First-principles data

According to r²SCAN+rVV10 on rescaled r²SCAN geometries, C trapped at a vacancy of O in RuO2 (P42/mnm) (C next to 3 Ru) (remark: not checked against measurements; run without spin, though r2SCAN would give the crystal moments) has an interstitial C–vacancy binding energy without zero-point correction (positive = attractive) of 2.76 eV and a zero-point-corrected vacancy binding energy E$_{bind}$ of interstitial C (ZPE from r2SCAN, positive when binding is favorable) of 2.84 eV.
At the r²SCAN+rVV10 on rescaled r²SCAN geometries level, C trapped at a vacancy of Si in Mo3Si (Pm-3n) (C next to 6 Mo) (remark: not checked against measurements) shows an interstitial C–vacancy binding energy without zero-point correction (positive = attractive) of 2.74 eV and a zero-point-corrected vacancy binding energy E$_{bind}$ of interstitial C (ZPE from r2SCAN, positive when binding is favorable) of 2.80 eV.
At the PBEsol on rescaled r²SCAN geometries level, C bound to a monovacancy in Ta (tantalum) (P4$_2$/mnm, #136) (C in V_Ta at the preferred Ta site, CN = 7 Ta, neighbouring Ta pushed off lattice sites) (remark: not checked against measurements; includes the vacancy's move to another kind of site) shows an interstitial C–vacancy binding energy without zero-point correction (positive = attractive) of 0.40 eV and a zero-point-corrected vacancy binding energy E$_{bind}$ of interstitial C (ZPE from r2SCAN, positive when binding is favorable) of 0.40 eV.